According to PBEsol, TiGeN2O (Cc) (remark: doubtful) has an electron effective mass m* of 2.09 m0.
At the PBEsol level, Cs$_2$H$_2$S (I4/mmm, No. 139) (remark: without LO-TO splitting) shows a highest phonon wavenumber at q = 0 (without LO–TO splitting) of 4042 cm⁻¹.
According to PBEsol, FeCu4S4 (I-42m) has a D(E) averaged from about 0.2 eV below to about 0.2 eV above E$_F$ of 0.340 states/eV per atom, a spin polarization near the Fermi level of 87.40 % and a highest spin moment of any atom of 2.898 μ_B.
At the HSE06 level, Ba2IrNiO6 (Fm-3m) (+1% biaxial strain in the (001) plane) shows a cell volume per atom of 13.1 Å³ per atom.
At the MS-PBEl level, GaAl7N8 (Cmmm) (-2% biaxial strain in the (001) plane) shows a calculated minimum direct band gap of 4.323 eV.
At the r2SCAN+SOC level, Pd$_2$Ag$_2$Al (I4/mmm, No. 139) shows a cell volume per atom of 15.5 Å³ per atom.
At the HSE03 level, RuPtNiAl$_3$ (P4mm, No. 99) shows a D(E) averaged from about 0.2 eV below to about 0.2 eV above E$_F$ of 0.227 states/eV per atom.
At the optB88-vdW level, SrAuCuSi2 (I-4m2) (+0.8% uniaxial strain along [001]) shows a D(E) averaged from about 0.2 eV below to about 0.2 eV above E$_F$ of 0.316 states/eV per atom, a strain energy E$_s$ of 0.356 meV per atom and a uniaxial stress (tension positive) of 0.867 GPa.
At the PBEsol level, GeN3Cl (P21/m) shows a lowest Γ-point phonon frequency excluding acoustic modes (imaginary reported as negative) of 37.17 cm⁻¹, a ⟨ε$_∞$⟩ of 4.458 and a directionally averaged long-wavelength refractive index of 2.111.
According to PBEsol, LaAu2ZnGa2 (P-3m1) has an incompressibility of 97 GPa.
At the PBEsol level, Ti$_2$MnIr$_2$CuGa$_2$ (P$\bar{4}$m2, No. 115) shows a cell volume per atom of 13.4 Å³ per atom.
At the r2SCAN+rVV10 level, ZrTaAs$_2$ (P$\bar{6}$m2, No. 187) shows a cell volume per atom of 19.1 Å³ per atom.
According to mBJ, AgSiP (R3m) has a calculated minimum direct band gap of 1.482 eV.
According to LMBJ, GaAl$_4$P$_2$N$_3$ (C2, No. 5) has an electron effective mass m* of 0.38 m0.
At the PET-OMat-S (machine-learned potential) level, RbRhF$_6$ (R$\bar{3}$m, No. 166) shows a Voigt–Reuss–Hill shear modulus of 5.45 GPa, an isotropic Young's modulus in the Voigt–Reuss–Hill (VRH) scheme of 14.59 GPa, a C$_{11}$ of 26.12 GPa, a C$_{12}$ of 14.04 GPa, a C$_{13}$ of 6.68 GPa and a C$_{33}$ of 29.10 GPa.
At the PBEsol+D3(BJ) level, Fr$_2$PdH$_6$ (Fm$\bar{3}$m, No. 225) (under 3 GPa) shows a lowest Γ-point phonon frequency excluding acoustic modes (imaginary reported as negative) of 58.55 cm⁻¹, a ⟨ε$_∞$⟩ of 3.519, a directionally averaged long-wavelength refractive index of 1.876 and a birefringence n$_∥$ − n$_⊥$ relative to the optic axis of 0.000.